| compound | system | method | remark | result |
|---|---|---|---|---|
| hexagonal GaN (P63mc) with Hf substituting for 2.78% of the Ga atoms (1.2×10²¹ cm⁻³) | periodic charge-neutral doping, pristine r2SCAN lattice constants, SOC not included | TASK on r2SCAN geometries | not checked against measurements | doped-to-undoped band velocity ratio at the Fermi surface, corrected for supercell band folding 0.99; spectral weight retained by the unfolded band at E_F 97 %; projection of the band onto Hf atoms at the Fermi surface 1.3 %; percentage contribution of the replaced atom to the undoped band at the Fermi level 1.0 % |
| cubic ZnS (F-43m) containing 8.0×10²⁰ cm⁻³ substitutional Ga on Zn sites (3.12% site fraction) | periodic charge-neutral doping, pristine r2SCAN lattice constants, SOC not included | TASK on r2SCAN geometries | not checked against measurements | relative conduction band velocity at E_F assuming one electron per dopant (doped over undoped, with the dopant-array band-folding correction) 0.97; retained spectral weight (unfolded conduction band, at the level for 1 electron/dopant) 88 %; relative Ga weight in conduction-band states at the one-electron-per-dopant filling level 0.8 %; fraction of the conduction band on the replaced host atom prior to doping, at the filling level for one electron per dopant 1.4 % |
| InSb (F-43m) with O on 1.56% of the Sb sites (2.3×10²⁰ cm⁻³) | periodic array of neutral dopants, at the undoped r2SCAN+rVV10 lattice, no spin-orbit coupling | DFT-r2SCAN | not checked against measurements | relative conduction band velocity at E_F assuming one electron per dopant (doped over undoped, with the dopant-array band-folding correction) 0.96; retained spectral weight (unfolded conduction band, at the level for 1 electron/dopant) 91 %; relative O weight in conduction-band states at the one-electron-per-dopant filling level 1.4 %; fraction of the conduction band on the replaced host atom prior to doping, at the filling level for one electron per dopant 0.7 % |
| heavily Zn-doped GaAlAs2 (P-4m2) with 3.12% substitution on the Ga sublattice (3.4×10²⁰ cm⁻³) | long-range-ordered alloy, regularly spaced neutral dopants, constrained to the pristine r2SCAN cell, no SO coupling | DFT-r2SCAN | not checked against measurements | doped-to-undoped band velocity ratio at the Fermi surface, corrected for supercell band folding 0.97; spectral weight retained by the unfolded band at E_F 93 %; projection of the band onto Zn atoms at the Fermi surface 2.0 %; percentage contribution of the replaced atom to the undoped band at the Fermi level 0.4 % |
| rutile-phase GeO2 (space group P42/mnm) with 4.17% of the Ge atoms replaced by Zr (1.5×10²¹ cm⁻³) | periodic charge-neutral doping, pristine r2SCAN lattice constants, SOC not included | LAK on r2SCAN geometries | not checked against measurements | relative conduction band velocity at E_F assuming one electron per dopant (doped over undoped, with the dopant-array band-folding correction) 0.88; retained spectral weight (unfolded conduction band, at the level for 1 electron/dopant) 85 %; relative Zr weight in conduction-band states at the one-electron-per-dopant filling level 4.9 %; fraction of the conduction band on the replaced host atom prior to doping, at the filling level for one electron per dopant 2.4 % |
| HfS2 (P-3m1) with Cl replacing 5.56% of the S atoms, i.e. 1.7×10²¹ Cl atoms per cm³ | layered bulk, neutral dopants in a periodic supercell, undoped r2SCAN+rVV10 lattice parameters, without SOC | HSE06 on r2SCAN+rVV10 geometries | not checked against measurements | doped-to-undoped band velocity ratio at the Fermi surface, corrected for supercell band folding 0.95; spectral weight retained by the unfolded band at E_F 96 %; projection of the band onto Cl atoms at the Fermi surface 0.8 %; percentage contribution of the replaced atom to the undoped band at the Fermi level 1.4 % |
| InGaZnO4 (R3m) with Br on 6.25% of the O sites (3.1×10²¹ cm⁻³) | crystal with Ga and Zn in separate layers, periodic array of neutral dopants, site beside 1 Ga and 3 Zn, at the undoped r2SCAN lattice, site symmetry 3m, no spin-orbit coupling | TASK on r2SCAN geometries | not checked against measurements; the structure may be peculiar to so small a cell; the mass is rough, as the band is strongly mixed | doped-to-undoped band velocity ratio at the Fermi surface, corrected for supercell band folding 0.92 |
| ZnO (P63mc) with S on 1.39% of the O sites (5.9×10²⁰ cm⁻³) | periodic array of neutral dopants, at the undoped r2SCAN lattice, no spin-orbit coupling | DFT-r2SCAN | not checked against measurements | relative conduction band velocity at E_F assuming one electron per dopant (doped over undoped, with the dopant-array band-folding correction) 1; retained spectral weight (unfolded conduction band, at the level for 1 electron/dopant) 98 %; relative S weight in conduction-band states at the one-electron-per-dopant filling level 0.8 %; fraction of the conduction band on the replaced host atom prior to doping, at the filling level for one electron per dopant 0.8 % |